First-principles data

Ge(001)-(2×1):H surface, apart from the reacting sites, reaction SnCl4(g) → SnCl3* + Cl* (dissociative adsorption; SnCl3 goes to the Sn atom and Cl to the Ge atom) at neighbouring atoms of two dimers in one row (bare Ge and bare Sn), 2.56 nm² slab cell by r2SCAN+rVV10 => length of the new Sn-Sn bond in the product 2.82 Å, length of the new Cl-Ge bond in the product 2.19 Å